Calculated properties

We ran r2SCAN+rVV10 with HSE06 band edges on I-42d MgGeP2(001) on Fdd2 Sr3As4(110) and found that its valence band offset ΔE_v (positive if lower in Sr3As4) is -0.50 eV and its conduction band offset ΔE_c (positive if lower in Sr3As4) is 0.46 eV. When P63/mmc BN(0001) on P-3m1 TiS2(0001) is calculated with r2SCAN+rVV10 with HSE06 band edges, the valence band offset ΔE_v (positive if lower in TiS2) is -0.64 eV and the conduction band offset ΔE_c (positive if lower in TiS2) is 4.26 eV. When the junction between InxGa1−xAs (x = 0.75) and gallium antimonide, strained to GaSb (001) is calculated with HSE06 + spin-orbit coupling, the conduction band offset ΔE_c (positive if lower in In0.75Ga0.25As) is 0.875 eV, the valence band offset ΔE_v (positive if lower in GaSb) is -0.479 eV, the calculated bandgap of In0.75Ga0.25As is 0.194 eV and the calculated bandgap of GaSb is 0.589 eV. When cubic YPt3(100)/fcc cobalt(100) is calculated with r2SCAN+rVV10, the separation work is 4.23 J/m2, the minimum atom–atom distance between film and substrate is 2.53 Å and the work function difference (YPt3 minus Co) is 0.62 eV. When Ir3Hf on a-ZrO2 is calculated with DFT (r2SCAN) (remark: a learned potential made the glass; this method failed a lab check: effective work function on HfO₂), the eWF is 4.437 eV. When tungsten(110)/hafnium oxide (110) (polar orthorhombic hafnia structure) is calculated with r2SCAN+rVV10, the interfacial spacing d is 2.05 Å. When the tungsten disilicide/InAlAs2(110) interface is calculated with r2SCAN with HSE06 band edges (remark: this method failed a lab check: a barrier's change between two contacts on one III–V crystal; this method failed a lab check: a barrier's change between two nitrides or other such compounds on Si or Ge), the n-type barrier height is 0.38 eV and the p-type barrier height is 0.98 eV. When MAX-phase Ti2GaN(10-10)/hexagonal InGaO3(0001) is calculated with r2SCAN+rVV10 (remark: this method failed a lab check: work of separation), the separation work is 1.60 J/m2. When amorphous SiO2/largely crystalline HfO2 carrying 3.6×10¹⁴ cations/cm² of Ra oxide as a layer is calculated with DFT (r2SCAN) (remark: a learned potential made the glass; this method failed its lab check), the threshold voltage shift is -0.875 V, the thickness gain is 1.888 Å and the formation energy E_f per cation (crystalline oxide reference) is -1.908 eV. We ran DFT (r2SCAN) on the α-FeSi2/silicon(100) interface, with segregated Al and found that its interfacial energy σ is 1.11 J/m2. We ran hybrid DFT (HSE06) on Te_Si at the C49-TiSi2(131)/Si(111) interface (2D concentration of 1.3×10¹⁴ atoms per cm²) (remark: an idealized interface; the same calculation in r2SCAN failed its lab check) and found that its ΔΦ_Bn (doped − undoped) is -0.47 eV. We ran r2SCAN+rVV10 on two-layer Nb2Se and found that its out-of-plane interlayer stiffness is 75.9 GPa/nm, its k_s is 31.9 GPa/nm and its van der Waals gap (nucleus to nucleus) is 2.772 Å. When the iridium monosilicide/silicon(111) interface, with segregated Sn is calculated with r2SCAN with HSE06 band edges (remark: this method failed its lab check), the n-type barrier height is 0.72 eV and the p-type barrier height is 0.40 eV. We ran r2SCAN+rVV10 on Fm-3m TiN(100) on Pm-3m Ti3AlN(100) and found that its separation work is 3.89 J/m2, its minimum atom–atom distance between film and substrate is 2.02 Å and its work function difference (TiN minus Ti3AlN) is -1.05 eV. We ran DFT (r2SCAN) on crystalline MoTiN2 on amorphous Al2O3 with 7 O/nm² between them (remark: a learned potential made the glass; this method failed its lab check) and found that its eWF is 5.676 eV. We ran DFT (r2SCAN) on the Mg2La/6H-SiC(0001) interface and found that its interfacial energy σ is 1.17 J/m2. We ran DFT (r2SCAN) on the tantalum disilicide/c-BN(001) interface and found that its interfacial energy σ is 4.33 J/m2. We ran r2SCAN+rVV10 on monolayer HfS2 on W(100) and found that its unrelaxed W_sep is 2.493 J/m2, its height of the monolayer above the substrate surface is 1.943 Å, its WF of the contact is 4.199 eV and its vacuum-level shift ΔE_vac upon sheet adsorption is 0.912 eV. We ran r2SCAN+rVV10 on orthorhombic BaCu2S2(101)/cubic germanium(111) and found that its separation work is 1.55 J/m2, its minimum atom–atom distance between film and substrate is 2.35 Å and its interface dipole potential is -0.82 eV. When the CaAl2/gallium nitride (000-1) interface is calculated with r2SCAN with HSE06 band edges (remark: this method failed its lab check), the n-type barrier height is 0.43 eV and the p-type barrier height is 2.72 eV. When a film of orthorhombic tin monosulfide (100) on hexagonal cadmium sulfide (10-10) is calculated with r2SCAN+rVV10 with dielectric-dependent hybrid r2SCAN band edges (remark: this method missed its lab check), the valence band offset ΔE_v (positive if lower in CdS) is 1.41 eV and the conduction band offset ΔE_c (positive if lower in CdS) is -0.02 eV. As measured, the interface of SnS with CdS has a valence band offset of 1.34 eV (SnS's edge is the higher, film, electrodeposited SnS on chemical bath CdS, XPS) and a conduction band offset of 0.24 eV (SnS's edge is the higher, film, electrodeposited SnS; from valence offset and gaps, XPS). When cubic Co2MnSi(110)/cubic Ba3SnO(110) is calculated with r2SCAN+rVV10, the separation work is 1.18 J/m2, the minimum atom–atom distance between film and substrate is 3.10 Å and the work function difference (Co2MnSi minus Ba3SnO) is 3.03 eV. When a-B0.9Y0.1O1.5 on an indium antimonide substrate is calculated with DFT (r2SCAN) (remark: a learned potential made the glass; this method failed its lab check), the dielectric layer mass density is 2.033 g/cm3 and the high-frequency dielectric constant of the insulator is 2.194. We ran r2SCAN with hybrid band edges on a-Ba0.7Nb0.3O1.45 on a gallium nitride substrate (remark: a learned potential made the glass; this method failed a lab check: barrier for electrons) and found that its conduction band offset ΔE_c (positive if lower in GaN) is 1.634 eV. We ran r2SCAN+rVV10 on CrB-type tantalum monoboride (111)/skutterudite iridium triarsenide (110) (remark: this method failed a lab check: work of separation) and found that its separation work is 3.14 J/m2. We ran DFT (r2SCAN) on Bi3Ir on amorphous HfO2 (remark: a learned potential made the glass) and found that its electrode work function (WF) after interface cleavage is 3.944 eV and its rigid work of separation is 0.184 J/m2. We ran r2SCAN+rVV10 on rhodium(111)/germanium dioxide (100) (rutile structure) and found that its interfacial spacing d is 1.93 Å. We ran DFT (r2SCAN) on TiN on Ge(111) and found that its interfacial energy σ is 1.79 J/m2. When tetragonal Ga2AsP(112) [zincblende (110)]/orthorhombic calcium sulfate (001) is calculated with r2SCAN+rVV10, the separation work is 0.20 J/m2, the minimum atom–atom distance between film and substrate is 2.85 Å and the interface dipole potential is 0.09 eV. We ran r2SCAN+rVV10 on cubic lanthanum hafnate (110)/face-centered cubic palladium(110) (remark: this method missed its lab check) and found that its zero-frequency relative permittivity of the film's bulk crystal in the out-of-plane direction is 24.9 and its bulk ε_∞ of the film material along the surface normal is 4.33. We ran r2SCAN+rVV10 on rhombohedral PdCoO2(01-15)/orthorhombic Ag2BaSnSe4(010) (remark: this method failed a lab check: work of separation) and found that its separation work is 1.22 J/m2. When the junction between GaAs1−xPx (x = 0.5) and GaAs1−xSbx (x = 0.0625), strained to GaAs0.8125Sb0.1875 (001) is calculated with HSE06 + spin-orbit coupling, the conduction band offset ΔE_c (positive if lower in GaAs0.5P0.5) is -0.340 eV, the valence band offset ΔE_v (positive if lower in GaAs0.9375Sb0.0625) is -0.163 eV, the calculated bandgap of GaAs0.5P0.5 is 1.478 eV and the calculated bandgap of GaAs0.9375Sb0.0625 is 0.976 eV.